Calculated properties

Calculations on HfZr₄PtS₁₂ (space group C2/m) with HSE12 (remark: doubtful: it includes the strain energy of another functional's geometry) yield a mixing energy relative to Zr₂PtS₆ and HfZr₂S₆ in the P3̄1m structure of 5.211 meV atom⁻¹.